DFT results

Crystal & Symmetry & Case & Method & Remark & Result \\
\hline
ordered In$_{0.5}$Ga$_{0.5}$As & - & PKA on the As sublattice, zinc blende with CuAu ordering, recoil atom bonded to 2 Ga and 2 In, 144-atom cell, T = 0 K, recoil along [-1 0.89 0.53], 12° away from the closest nearest-neighbour bond direction, passing 0.5 Å from the Ga atom 2.4 Å ahead, one MD trajectory, recoil energy 10.9 eV & r²SCAN molecular dynamics & - & time of the highest potential energy 222.3 fs; distance of the struck atom from its site (at the highest potential energy) 0.62 Å; closest As-As approach in the cell 3.11 Å; closest As-Ga approach in the cell 1.78 Å; closest As-In approach in the cell 2.27 Å; closest Ga-Ga approach in the cell 2.68 Å \\
melt-quenched amorphous InGaZnO$_4$ (quench rate 3 K/ps) & - & Ga atom (bonded to 4 O; 3.71 Å from the defect) at an O vacancy holding one H (charge -1; as H on metal; the missing O was bonded to 1 In, 1 Ga and 1 Zn; nearest metals Zn at 1.7 Å, In at 2.0 Å, Ga at 2.6 Å, Ga at 3.4 Å and Ga at 3.6 Å) & r²SCAN & such values missed their lab check; a learned potential made the glass; metals trap two of the electrons, and in HSE06 such forms are almost never as stable as charge +1 & quadrupole coupling C_Q of ⁷¹Ga -26.1 MHz; field-gradient asymmetry η 0.38 \\
Ni(CH2CHCH2)Cp adsorbed on Ni/Si-terminated NiSi(010) (axes b < a < c) & - & - & rev-vdW-DF2 & this method missed its lab check on binding energies & harmonic free energy of adsorption at 10 Pa (200 °C) -1.21 eV; harmonic free energy of adsorption at 10 Pa (300 °C) -0.90 eV; harmonic free energy of adsorption at 10 Pa (400 °C) -0.59 eV \\
HfO2 & Pca21 & C on O's site, on the O site with 4 Hf neighbours at a mean 2.18 Å, net spin 1 μB at charge +3 and 0 μB at charge +2 & DD-r²SCAN + one-dimensional multiphonon theory with HSE06 coupling & it has rearranged away from the named sites; other routes probably dominate; such values missed their lab check badly, and real capture can be far faster & direct multiphonon capture cross-section at 300 K (electron capture at charge +3) 1.9e-24 cm² \\
α-cristobalite SiO2(101) with 4.9 F per nm², then modified (O replaced by 2 F: 3.7 per nm²) & - & recoil ejection of SiF3 from the surface, kick along the outward normal to the group SiF3 as a whole, which has 1 Si-O bond to the surface and whose Si lies 1.02 Å below the highest atom, 1.63 nm² cell at 0 K, one trajectory after a recoil of 10.96 eV, the departing fragment being the kicked atoms with any ligands that hung on them, less any that have broken away & r²SCAN molecular dynamics & - & greatest force pulling the departing fragment back 6.23 eV/Å; rise of the departing fragment at the greatest force 1.43 Å \\
zinc-blende ZnSe & F-43m & In on Zn's site next to interstitial H, charge 0, C3v symmetry & HSE06 at r²SCAN's lattice & - & bond length H-In (at the defect, 64-site cell, one k-point) 1.806 Å \\
an O vacancy with added F near the interface of amorphous Al2O3 on amorphous SiO2 & - & 2.6 Å into the amorphous Al2O3 from interface 1 & r²SCAN & one site in one model; includes a wider rearrangement of the stack; not checked against measurements & binding energy (positive if bound) relative to interstitial F 5.1 Å into the amorphous Al2O3 (Fermi level at the CBM of amorphous Al2O3) -0.17 eV \\
GaN & - & complex of a gallium vacancy and sulfur on the nitrogen site, charge 0, spin 1, about C1 symmetry, nucleus: Ga with 4 N at 1.92 to 1.95 Å, 1.94 Å from the atom with the most spin & HSE & the isotropic part lacks core polarization & principal ⁶⁹Ga hyperfine value (smallest in size) -44.8 MHz; principal ⁶⁹Ga hyperfine value (middle in size) -48.6 MHz; principal ⁶⁹Ga hyperfine value (largest in size) -50.5 MHz \\
oxygen-vacancy–sulfur complex near the interface of an amorphous Al$_2$O$_3$ film on amorphous In$_3$GaZn$_2$O$_8$ & - & distance from interface 1 into the amorphous In$_3$GaZn$_2$O$_8$: 0.4 Å & HSE & one site in one model; the passivant doesn't stay bonded at the defect; its depth differs with its charge; this method missed its lab check & isotropic S-33 hyperfine coupling of the atom with the most spin (charge state +5) 32.3 MHz \\
amorphous phase of In-Ga-Zn-O with 1:3:6 cation stoichiometry & - & O atom (bonded to 1 Ga and 3 Zn; 2.59 Å from the defect) at an O vacancy holding one H (charge -1; as H on metal; the missing O was bonded to 1 In, 1 Ga and 2 Zn; nearest metals Zn at 1.9 Å, Zn at 2.0 Å, Ga at 2.0 Å, In at 2.2 Å and Zn at 2.8 Å) & r²SCAN & not checked against measurements; a learned potential made the glass; it may ionize in a larger cell; metals trap two of the electrons, and in HSE06 such forms are almost never as stable as charge +1; without the cell's charged background, about 0.2 eV higher per unit of positive charge; with the core hole its sign may differ & initial-state O 1s binding-energy shift (relative to its element's mean in the defect-free film) 0.07 eV; initial-state O 1s binding-energy shift (relative to the same atom without the defect) 0.18 eV \\
aqueous [TiCl4(H2O)2]⁻ & - & octahedral, doublet & ωB97M-V/SMD//B3LYP-D4 with no outer waters & - & intrinsic atomic orbital charge on Ti 1.10 e; mean intrinsic atomic orbital charge per Cl ligand -0.60 e; mean intrinsic atomic orbital charge per water ligand 0.16 e; intrinsic atomic orbital charge on the most positive H 0.431 e; spin population on Ti 0.96 \\
migration of atomic boron into the Al-terminated (001) face of θ-phase CuAl$_2$ & - & 1.4 B atoms/nm², from the lowest-energy site within 2.15 Å below the surface to the lowest-energy site at a depth of 2.15–5 Å & r²SCAN+rVV10 + harmonic transition-state theory on rescaled rev-vdW-DF2 geometries and vibrations & not checked against measurements & log10 of the rate constant in s⁻¹ (200 °C) 9.1; log10 of the rate constant in s⁻¹ (300 °C) 9.8; log10 of the rate constant in s⁻¹ (400 °C) 10.3 \\